Calculated properties

| compound | symmetry | functional | result |
|---|---|---|---|
| La3 Mg2 Y1 | P2/m | r²SCAN | highest spin moment in any atom-centred sphere 0.22 μ_B |
| S5 Sc7 Si1 | Cmcm | r²SCAN | Sc 3d orbital occupancy per atom 2.0; band center ε_3d − EF of occupied Sc states -2.88 eV; Si 3p orbital occupancy per atom 3.4; band center ε_3p − EF of occupied Si states -2.41 eV; S 3p orbital occupancy per atom 4.8; band center ε_3p − EF of occupied S states -5.48 eV |
| Hg1 K2 Np1 O6 | C2/m | HSE | maximum magnitude of the atomic-sphere moment μ(Hg) 0.23 μ_B; maximum magnitude of the atomic-sphere moment μ(O) 0.15 μ_B; maximum magnitude of the atomic-sphere moment μ(Np) 0.12 μ_B |
| O7 Pb2 Pm2 | Fd3̄m | r²SCAN | electron effective mass 0.34 m_0 |
| K4 P4 S12 Si1 | C2/c | r²SCAN+rVV10 | minimum P–S interatomic distance 1.96 Å; minimum Si–S interatomic distance 2.13 Å; minimum K–S interatomic distance 3.15 Å |
| P2 Se1 | Pm | r²SCAN+rVV10 | energy separation between the two highest valence bands 0.71 eV |
| Eu2GaO3F | P4/nmm | r²SCAN | minimum Ga–O interatomic distance 1.89 Å; minimum Eu–O interatomic distance 2.42 Å; minimum Eu–F interatomic distance 2.50 Å |
| Ga2 Zn7 | P3̄1m | r²SCAN | NN Zn–Zn separation 2.64 Å; minimum Zn–Ga interatomic distance 2.72 Å |
| P2 Pb3 S8 | P2₁3 | r²SCAN+rVV10 | energy separation between the two highest valence bands 0.00 eV |
| Mg1 Pt6 Ti1 | P4/mmm | r²SCAN | ΔEf -0.82 eV atom⁻¹ |
| B2 Fe1 Mn1 | Pmc2₁ | r²SCAN | average volume per atom 8.3 Å³ per atom |
| Ga4 Mg1 Pt2 Y1 | Amm2 | r²SCAN | L* 79; CIELAB red-green coordinate a* -2; CIELAB b* 5; C* value in CIELAB color space 5 |
| Ag2 Ga1 Se4 Sn1 | I4̄ | r²SCAN+rVV10 | Sn magnetic moment 0.06 μ_B; Se magnetic moment 0.05 μ_B |
| Au5 Bi1 Pd6 | Immm | r²SCAN | interband contribution to ε2 at 3 eV 11; interband contribution to ε2 at 5 eV 6.0 |
| La2 O7 Pa2 | Fd3̄m | r²SCAN | n-type DOS effective mass 36 m_0; effective density of states for electrons at T = 300 K 5.4e+21 cm⁻³; energy difference between the first and second conduction bands 0.00 eV; mh* 2.2 m_0; density of states effective mass of holes 2.1 m_0; effective density of states for holes at T = 300 K 7.7e+19 cm⁻³ |
| Ba1 La1 Mn1 Te4 | P2₁/m | r²SCAN+rVV10 | VB1–VB2 splitting in the spin channel of the VBM 0.00 eV |
| Cl6 K1 Pu1 Rb1 | P3̄1c | r²SCAN+rVV10 | Pu magnetic moment 3.85 μ_B |
| Ag1 As1 S1 | Pnma | HSE | calculated direct band gap 0.72 eV; calculated band gap with SOC 0.59 eV; calculated min. direct gap (incl. SOC) 0.70 eV |
| Gd3 N1 O1 Te2 | Pnma | r²SCAN | K/μ 2.07; vl 3.74 km/s; transverse sound velocity 2.02 km/s; average sound velocity 2.26 km/s; Debye temperature 233 K; minimum lattice thermal conductivity 0.52 W/m-K |
| Na₄(SeO₄)₂·3H₂O | Fdd2 | r²SCAN | minimum H–O interatomic distance 0.97 Å; minimum Se–O interatomic distance 1.64 Å; minimum Na–O interatomic distance 2.29 Å |
| ordered Ba₀.₅Sr₀.₅Ag₂ | Immm | r²SCAN | R(450 nm) 55 %; R(550 nm) 62 %; R(633 nm) 60 %; R(650 nm) 60 % |
| Mn9 O16 Zn3 | P4̄m2 | HSE | calculated energy band gap 2.77 eV |
| Mg1 Pd4 Sn2 | R3̄m | r²SCAN | orbital-resolved DOS at EF for Pd 4d (eV⁻¹ per Pd atom) 0.29; orbital-resolved DOS at EF for Sn 5s (eV⁻¹ per Sn atom) 0.092; orbital-resolved DOS at EF for Sn 5p (eV⁻¹ per Sn atom) 0.57 |
| BaBi2Ta2O9 | I4/mmm | r²SCAN shifted to the HSE06 gap | long-wavelength index of refraction 2.26; electronic contribution to the dielectric constant 5.12; real part of the complex refractive index at 589 nm 2.33; long-wavelength birefringence 0.050; birefringence at a wavelength of 589 nm 0.055; Abbe's number 25 |
| TaNbNiPt | P4mm | r²SCAN | interband contribution to ε2 at 0.5 eV 24; interband contribution to ε2 at 0.75 eV 39; interband contribution to ε2 at 1 eV 41; interband contribution to ε2 at 1.25 eV 28; interband contribution to ε2 at 1.5 eV 26; interband contribution to ε2 at 2 eV 27 |
| I1 In1 O8 Sc2 | Cmmm | r²SCAN | mean Bader effective charge QB of Sc 2.15 e; mean Bader effective charge QB of In 2.02 e; mean Bader effective charge QB of I 3.71 e; mean Bader effective charge QB of O -1.25 e |
| Mn2Pd9In | P4/mmm | r²SCAN | d ln M/d ln V 0.24; B 162 GPa |
| Cu1 Ir2 Mg8 | C2/m | r²SCAN | calculated band gap with SOC 0.00 eV |
| Y2IrPt3Al4 | P-4m2 | r²SCAN | Al 3p orbital occupancy per atom 2.2; band center ε_3p − EF of occupied Al states -3.55 eV |
| K3 Nd1 Pm2 Te6 | C2/m | r²SCAN+rVV10 shifted to the HSE06 gap | long-wavelength index of refraction 2.51; electronic contribution to the dielectric constant 6.31; real part of the complex refractive index at 589 nm 2.86; long-wavelength birefringence 0.185; birefringence at a wavelength of 589 nm 0.349; energy at which direct absorption first reaches 1 per micrometre 2.66 eV |
| Co3 Ge1 | P6₃/mmc | r²SCAN | interband contribution to ε2 at 3 eV 11; interband contribution to ε2 at 5 eV 7.4 |
| Al16 Co3 La4 | P4/mmm | r²SCAN | mean Bader effective charge QB of La 1.00 e; mean Bader effective charge QB of Co -2.93 e; mean Bader effective charge QB of Al 0.30 e |